In3GaAl2Sb6 (Cm, monoclinic)
functional: PET-OMAD-S+D3(BJ) (machine-learned potential)
heat of formation: 0.00 eV atom⁻¹

fcc palladium
functional: r2SCAN
cell parameter a: 3.908 Å
density: 11.84 g cm⁻³
mean distance to the closest neighbouring atom: 2.764 Å
shortest Pd–neighbor distance in the first coordination shell: 2.764 Å
longest Pd bond length in the first coordination shell: 2.764 Å
measured: a = 3.88 Å, density = 12.02 g/cm³ (cubic, 293 K)